DFT results

We ran r2SCAN+rVV10 on an isolated slab with 12 metal-atom layers built from bulk ferroelectric Pca21 HfO$_{2}$ in the (011) orientation (P$_{s}$ along c, 1×2 surface mesh, O²⁻ added to and removed from the positive and negative faces respectively, 1 each per 74 Å² cell) (remark: not checked against measurements) and found that its projection of the mid-slab polar displacement onto its bulk direction, normalized by the bulk magnitude is 105 %, its modulus of the in-plane polar displacement u$_{IP}$ (cations relative to anions, slab centre) is 0.207 Å and its polar shift of the cation sublattice against the anion sublattice at the slab center, toward the positive face is 0.219 Å.